First-principles data

1. Ca2GaRuO6 (P21/c): r2SCAN meta-GGA volume 11.1 Å³/atom